Simulation summary

ZnAs2 (space group P21/c), Al substituting for Zn (site 1 of 2), 1 in 16 | r²SCAN | a-axis lattice constant 9.243 Å | unit-cell parameter b 7.684 Å | cell parameter along the c axis 8.084 Å | average distance from the impurity site to the 4 nearest atoms 2.471 Å | change in average atomic volume 0.420 %
Ge6S3Se2Te (space group Cm) | GGA-PBEsol | a-axis lattice constant 12.85 Å | unit-cell parameter b 3.874 Å | cell parameter along the c axis 11.26 Å
Si (space group C2/m) | r²SCAN | a-axis lattice constant 13.84 Å | unit-cell parameter b 3.851 Å | cell parameter along the c axis 6.335 Å | cell angle beta (conventional cell) 96.78 °
MgHf2C (space group R-3m), N_C center, 1 of 13 replaced | r²SCAN | a-axis lattice constant 3.272 Å | cell parameter along the c axis 23.26 Å | average distance from the impurity site to the 6 nearest atoms 2.247 Å | change in average atomic volume -0.367 %
AgCd2InS4 (space group I-42m), Pb substituting for In, 1 in 5 | r²SCAN | a-axis lattice constant 5.900 Å | cell parameter along the c axis 11.63 Å | average distance from the impurity site to the 4 nearest atoms 2.676 Å | change in average atomic volume 1.195 %
Ni9GeSb2 (space group P4/mmm), Pt_Ni center (site 4 of 4), 5.56% Pt doping | r²SCAN | a-axis lattice constant 3.676 Å | cell parameter along the c axis 10.94 Å | average distance from the impurity site to the 12 nearest atoms 2.632 Å | change in average atomic volume 2.150 %
Ta2CN (space group P-6m2) | r²SCAN | a-axis lattice constant 2.994 Å | cell parameter along the c axis 5.744 Å | theoretical density 14.45 g/cc | average nearest-neighbour interatomic distance 2.241 Å | shortest interatomic distance 2.234 Å
Sc6MnBi2 (space group P-62m), Si_Bi center, 25% Si doping | r²SCAN | a-axis lattice constant 7.596 Å | cell parameter along the c axis 4.133 Å | average distance from the impurity site to the 9 nearest atoms 2.951 Å | change in average atomic volume 0.429 %
PbSn5Te6 (space group C2/m), Sb_Te center (site 1 of 2), 1 of 18 replaced | r²SCAN (remark: doubtful: the cells may differ in a second way, such as a distortion that only some of them made, so their differences needn't come from the stated change) | a-axis lattice constant 7.945 Å | unit-cell parameter b 13.51 Å | cell parameter along the c axis 7.854 Å | change in average atomic volume 0.215 %
HfZrAsP (space group P63mc), Cl_P center, 1 of 8 replaced | r²SCAN | a-axis lattice constant 3.753 Å | cell parameter along the c axis 12.56 Å | average distance from the impurity site to the 6 nearest atoms 2.713 Å | change in average atomic volume 0.341 %
HfNb2WC4 (space group Cm) | r²SCAN | a-axis lattice constant 10.51 Å | unit-cell parameter b 3.168 Å | cell parameter along the c axis 5.493 Å | theoretical density 10.99 g/cc | average nearest-neighbour interatomic distance 2.209 Å | cell angle beta (conventional cell) 100.1 °
Pt2Si3 (space group P63/mmc), Rh_Pt center, 25% Rh doping | r²SCAN | a-axis lattice constant 3.864 Å | cell parameter along the c axis 12.09 Å | average distance from the impurity site to the 8 nearest atoms 2.495 Å | change in average atomic volume -1.643 %
Hf5Si3 (space group P63/mcm), Zr substituting for Hf (15-fold site), 10% Zr | r²SCAN | a-axis lattice constant 7.871 Å | cell parameter along the c axis 5.491 Å | average distance from the impurity site to the 15 nearest atoms 3.188 Å | change in average atomic volume 0.504 %
CrNi2 (space group I4/mmm) | r²SCAN | a-axis lattice constant 2.437 Å | cell parameter along the c axis 10.72 Å | theoretical density 8.833 g/cc | average nearest-neighbour interatomic distance 2.437 Å | shortest interatomic distance 2.437 Å
Al6P3AsSb2 (space group Pm) | r²SCAN | a-axis lattice constant 5.733 Å | unit-cell parameter b 4.054 Å | cell parameter along the c axis 12.17 Å
Y3Sc4N7 (space group I4mm) | r²SCAN | a-axis lattice constant 3.325 Å | cell parameter along the c axis 32.66 Å